CsVN2 (Fd-3m) by r²SCAN+rVV10 -> net magnetic moment μ 0.00 μ_B/atom
HP1-S2Si by r2SCAN meta-GGA -> net magnetic moment μ 0.00 μ_B/atom
ErNiIn (P-62m) by r2SCAN meta-GGA (remark: 4f moments left out) -> net magnetic moment μ 0.00 μ_B/atom
GePt2 (I4/mmm, #139) by r2SCAN meta-GGA -> net magnetic moment μ 0.00 μ_B/atom
Cu3Nb4O11 (R-3c, #167) by r2SCAN meta-GGA (remark: the magnetic order is undecided) -> net magnetic moment μ 0.05 μ_B/atom
Ca7GaKO42Sn6Te7 (P1, #1) by r²SCAN+rVV10 -> net magnetic moment μ 0.00 μ_B/atom
OSiYb3 (Pnma, #62) by r²SCAN+rVV10 -> net magnetic moment μ 0.00 μ_B/atom
Au4Be2F3H3O8 (P2_1/m, #11) by r²SCAN+rVV10 -> net magnetic moment μ 0.00 μ_B/atom
RbCuSe (Pnma) by DFT (PBEsol) -> net magnetic moment μ 0.00 μ_B/atom
Ge6Y5 (Cmmm, #65) by r2SCAN meta-GGA -> net magnetic moment μ 0.00 μ_B/atom
Re2W7 (I4/mmm, #139) by r2SCAN meta-GGA -> net magnetic moment μ 0.00 μ_B/atom
Ga6HfTa (P4/mmm, #123) by r²SCAN+rVV10 -> net magnetic moment μ 0.00 μ_B/atom